SevenNet-0 (machine-learned potential) run on SnCdS₃ (space group R32) finished: min. optical phonon freq. at Γ (imag. as negative) = 35.35 cm-1
GGA-PBEsol run on Ba2S3 (space group I41md), +4.5% uniaxial strain along [001], other dimensions held finished: min. optical phonon freq. at Γ (imag. as negative) = 27.88 cm-1, ⟨ε∞⟩ = 5.468, isotropically averaged refractive index n(λ → ∞) = 2.338
GGA-PBE run on NaSnP (space group P63mc) finished: min. optical phonon freq. at Γ (imag. as negative) = 32.47 cm-1
PW91 run on hexagonal close-packed nickel, (11-20) biaxial strain, ε = -2.4% finished: min. optical phonon freq. at Γ (imag. as negative) = 134.7 cm-1
GGA-PBEsol run on ZnTh₂ (space group I4/mcm) finished: min. optical phonon freq. at Γ (imag. as negative) = 46.64 cm-1
PET-OMAD-S (machine-learned potential) run on Cd₄KP₃ (space group R-3m), (0001) biaxial strain, ε = +1.5% finished: min. optical phonon freq. at Γ (imag. as negative) = 35.17 cm-1
MACE-MPA-0 (machine-learned potential) run on Al₂CuNi (space group P4/mmm), (001) biaxial strain, ε = +3.6% finished: min. optical phonon freq. at Γ (imag. as negative) = 130.8 cm-1
GGA-PBEsol run on Cd2SeTe (space group P3m1), +3% biaxial strain in the (0001) plane finished: min. optical phonon freq. at Γ (imag. as negative) = 30.43 cm-1
GGA-PBE run on TaBaO₃ (space group Pm-3m), (111) biaxial strain, ε = -1.5% finished: min. optical phonon freq. at Γ (imag. as negative) = 106.5 cm-1
MACE-MPA-0 (machine-learned potential) run on hcp copper (space group P6₃/mmc), +1% strain applied along the [11-20] axis finished: min. optical phonon freq. at Γ (imag. as negative) = 102.5 cm-1
r²SCAN run on indium(II) telluride (space group Fm-3m), (001) biaxial strain, ε = +0.5% finished: min. optical phonon freq. at Γ (imag. as negative) = 75.43 cm-1
MACE-MPA-0+D3(BJ) (machine-learned potential) run on CaSrZr2O6 (space group P4/mmm) finished: min. optical phonon freq. at Γ (imag. as negative) = -144.6 cm-1
GGA-PBEsol run on ordered CdS₀.₅Se₀.₅, 2D sheet finished: min. optical phonon freq. at Γ (imag. as negative) = 54.17 cm-1
GGA-PBEsol run on wurtzite gallium monoarsenide, +3.6% strain applied along the [0001] axis finished: min. optical phonon freq. at Γ (imag. as negative) = 60.15 cm-1
r2SCAN+D3(BJ) run on Mg₄CdSSe₄ (space group Imm2) finished: min. optical phonon freq. at Γ (imag. as negative) = 44.36 cm-1, ⟨ε∞⟩ = 4.476, isotropically averaged refractive index n(λ → ∞) = 2.116
PET-OMat-S (machine-learned potential) run on In2AlAs3 (space group I-4m2), -2.4% biaxial strain in the (110) plane finished: min. optical phonon freq. at Γ (imag. as negative) = 48.28 cm-1
GGA-PBEsol run on B₂Al₂N₃P (space group Pm) finished: min. optical phonon freq. at Γ (imag. as negative) = 186.6 cm-1, ⟨ε∞⟩ = 6.777, isotropically averaged refractive index n(λ → ∞) = 2.603
RPBE run on cubic strontium tin oxide, under 5 GPa finished: min. optical phonon freq. at Γ (imag. as negative) = 67.19 cm-1
r²SCAN run on NaTl-type lithium aluminide, under biaxial strain of +2% in the (111) plane, other dimensions fixed finished: min. optical phonon freq. at Γ (imag. as negative) = 250.7 cm-1
PBE+U run on Pb2CuO2Br (space group R-3m) finished: min. optical phonon freq. at Γ (imag. as negative) = 28.94 cm-1
CHGNet 0.3.0 (machine-learned potential) run on MgLi (space group P-6m2), under biaxial strain of +1.5% in the (10-10) plane, other dimensions fixed finished: min. optical phonon freq. at Γ (imag. as negative) = 107.5 cm-1
GGA-PBEsol run on BiLiCs₂I₆ (space group P4/mmm) finished: min. optical phonon freq. at Γ (imag. as negative) = -37.99 cm-1
optB88-vdW run on Al₃Mo (space group I4/mmm) finished: min. optical phonon freq. at Γ (imag. as negative) = 181.2 cm-1
Stillinger-Weber (force field) run on ordered Hg₀.₅Zn₀.₅S (space group P3m1), (0001) biaxial strain, ε = -3.6% finished: min. optical phonon freq. at Γ (imag. as negative) = 68.03 cm-1